Calculated properties

| Crystal | Space group | Method | Volumetric mass density [g/cm3] | ΔE vs. competing phases [meV atom⁻¹] | E_coh per atom [eV per atom] |
|---|---|---|---|---|---|
| Sr₂SeI₂ | P-3m1, trigonal | PBE | 3.93 | 17 | 3.54 |